Calculated properties

| Crystal | Space group | System | Method | Remark | Result |
|---|---|---|---|---|---|
| Ag₂Cu | - | (0001)-oriented slab, ~13 Å slab cut parallel to {111} of the cubic parent structure, with Au occupying the outermost Ag sites | LDA | - | density of states within about 0.2 eV of the Fermi energy 0.288 states/eV per atom |
| HfO₄W (101) | P4/mmm | 5.7 Å slab | PBEsol | - | density of states within about 0.2 eV of the Fermi energy 0.682 states/eV per atom |
| SrIn2 | - | (10-10) film, about 9 Å thick, with Bi for the outermost In | WC | doubtful | density of states within about 0.2 eV of the Fermi energy 0.360 states/eV per atom |
| Ge₂IrNi (010) | P2₁/m | 3.6 Å slab | PBEsol | - | density of states within about 0.2 eV of the Fermi energy 0.662 states/eV per atom |
| Co₂Ge₂Nd (101) | I4/mmm | 7.3 Å slab | PBEsol | not the ground state | density of states within about 0.2 eV of the Fermi energy 1.800 states/eV per atom; spin polarization near the Fermi level 48.13 %; highest spin moment of any atom 3.143 μB |
| PdSi₂Ti (100) | Pmn2₁ | 7.8 Å slab | PBE | - | density of states within about 0.2 eV of the Fermi energy 0.564 states/eV per atom |
| FeB-type SiZr (100) | - | 3.5 Å slab | r2SCAN | - | density of states within about 0.2 eV of the Fermi energy 0.683 states/eV per atom |
| CuO₂Ti (11-20) | R-3m | 7.3 Å slab | PBE | - | density of states within about 0.2 eV of the Fermi energy 0.383 states/eV per atom |
| ZrPt | - | (001) film, about 8 Å thick, with Ni for the outermost Pt | PBE | - | density of states within about 0.2 eV of the Fermi energy 0.958 states/eV per atom |
| TaNbC2 | C2/m | (100) surface, 11.1 Å film | RPBE | - | density of states within about 0.2 eV of the Fermi energy 0.282 states/eV per atom |
| L10 NiZn (110) | P4/mmm | 11.5 Å slab | PBE | doubtful | density of states within about 0.2 eV of the Fermi energy 0.409 states/eV per atom |
| ScTaGa2As2 | F222 | - | PBE+rVV10L | - | density of states within about 0.2 eV of the Fermi energy 0.396 states/eV per atom |
| CuNi3 | Pm-3m | - | PBE | doubtful | density of states within about 0.2 eV of the Fermi energy 1.115 states/eV per atom; Fermi-surface average of v_F 2.800 10⁵ m/s; spin polarization near the Fermi level -56.88 % |
| CaF2-type CoSi₂ (110) | - | 7.5 Å slab | PBEsol | - | density of states within about 0.2 eV of the Fermi energy 0.637 states/eV per atom |
| B₂CoFeNi₂ (110) | Fmm2 | 3.6 Å slab | LDA | - | density of states within about 0.2 eV of the Fermi energy 0.888 states/eV per atom; spin polarization near the Fermi level -48.37 %; highest spin moment of any atom 2.640 μB |
| CNNb₂ (11-20) | P-3m1 | 10.5 Å slab | LDA | - | density of states within about 0.2 eV of the Fermi energy 0.562 states/eV per atom |
| Co₂CuTa (11-20) | P3m1 | 8.0 Å slab | PBE | - | density of states within about 0.2 eV of the Fermi energy 1.139 states/eV per atom; spin polarization near the Fermi level -30.74 %; highest spin moment of any atom 1.565 μB |
| Al₄TaTi | Amm2 | - | PBEsol | - | density of states within about 0.2 eV of the Fermi energy 0.422 states/eV per atom |
| AsBaNi₂P | I4mm | - | PBEsol | - | density of states within about 0.2 eV of the Fermi energy 0.752 states/eV per atom; G_H 34.72 GPa; Young's modulus (Voigt–Reuss–Hill average) 90.77 GPa; single-crystal elastic constant C11 152.4 GPa; single-crystal elastic constant C12 22.32 GPa; single-crystal elastic constant C13 66.33 GPa |
| TiPtCuAl3 | Amm2 | (010) surface, 3.7 Å film | PBE | - | density of states within about 0.2 eV of the Fermi energy 0.718 states/eV per atom |
| Ge₂NiTi (100) | Pmn2₁ | 3.9 Å slab | PBEsol | - | density of states within about 0.2 eV of the Fermi energy 0.635 states/eV per atom |
| AgS₃Ti₃ (0001) | P6₃/mmc | 11.2 Å slab | PBEsol | - | density of states within about 0.2 eV of the Fermi energy 0.972 states/eV per atom |
| CoFe₂Mn (110) | P4mm | 7.9 Å slab | r2SCAN | - | density of states within about 0.2 eV of the Fermi energy 0.852 states/eV per atom; spin polarization near the Fermi level -42.37 %; highest spin moment of any atom 3.537 μB |
| CsCl-type LiPd (110) | Pm-3m | 4.2 Å slab | PBE | - | density of states within about 0.2 eV of the Fermi energy 0.477 states/eV per atom |